Crystal; Case; Theory; Remark; Result
HCHO* dissociation to CH2* and O* on the Ru(0001) surface at a Cp precoverage of 1.9 nm⁻²; 1.59 nm² cell; harmonic transition-state theory on RPBE//rev-vdW-DF2; any barrier to entering the layer is left out; log10 of the reactive sticking probability at 300 °C, assuming no blocking by the layer -7.4
amorphous oxide of In and Ga in the atomic ratio 1:2; "Ga atom (with a share of the trapped electrons; neighbours O at 1.92, 1.94, 2.04 and 2.21 Å; nearest metal Ga at 2.64 Å; 1.66 Å from the defect) at an O vacancy (charge 0; the missing O was bonded to 1 In and 3 Ga; nearest metals Ga at 1.6 Å, Ga at 1.7 Å, Ga at 2.3 Å, In at 2.7 Å and Ga at 3.2 Å)"; r2SCAN meta-GGA; a learned potential made the glass; s-electron gain inside the atomic sphere vs. the same atom with no defect 0.07